Computed values

CoPdNi4 in Pm / EAM (force field) / modulus of rigidity (Hill average): 65.28 GPa / Hill-averaged Young's modulus: 173.4 GPa / Poisson's ratio (Voigt–Reuss–Hill average): 0.328 / aggregate compressional wave velocity VP: 5.196 km/s / polycrystalline transverse sound velocity: 2.627 km/s / Debye temperature ΘD from the average sound velocity: 386.2 K
Mg2ZnSe2Te in I-4m2, +2.25% shear strain between [100] and [001] / RS-DDH (remark: doubtful: differences from other cells or methods may come from unequal k-meshes, smearings or other settings) / theoretical bandgap energy: 2.74 eV
Pb5HgS6 in C2/m, +1.6% biaxial strain in the (001) plane / PET-MAD-S 1.6 (machine-learned potential) / mean atomic volume: 26.3 A^3/atom
Pt3CuSi6 in R-3m / BEEF-vdW / DOS near EF (about ±0.2 eV): 0.228 states/eV per atom
SnSi6C2Ge5 in R3m / PET-OMAD-S (machine-learned potential) / elastic stiffness c44: 42.92 GPa / Poisson's ratio (Voigt–Reuss–Hill average): 0.267 / estimated Vickers hardness (empirical correlation): 7.469 GPa / aggregate compressional wave velocity VP: 6.030 km/s / polycrystalline transverse sound velocity: 3.399 km/s / Debye temperature ΘD from the average sound velocity: 424.2 K
Fe7Al in I4/mmm / MEAM (force field) / modulus of rigidity (Hill average): 81.41 GPa / Hill-averaged Young's modulus: 208.8 GPa / elastic stiffness c11: 284.6 GPa / elastic stiffness c12: 63.69 GPa / elastic stiffness c13: 129.1 GPa / elastic stiffness c33: 225.9 GPa
Ag12AuSb3 in Fmm2 / DFT (PBEsol) / mean atomic volume: 18.1 A^3/atom
NaAgTlAlS4 in I-4 / PET-OMat-S (machine-learned potential) / frequency of the lowest Γ-point optical mode (negative values denote imaginary frequencies): 43.56 cm^-1